DFT results

cubic Y2O3 in Ia-3, N on O's site next to a vacancy of Y, charge 0, spin 1, on the Y site with 6 O at a mean 2.28 Å, about C1 symmetry, nucleus: Y with 5 O at 2.18 to 2.31 Å and 1 N at 2.75 Å, 2.75 Å from the atom with the most spin by DFT-HSE06 (remark: the isotropic part lacks core polarization) -> A_iso(⁸⁹Y) -4.91 MHz, anisotropic ⁸⁹Y hyperfine parameter b (A∥ = a + 2b) -1.05 MHz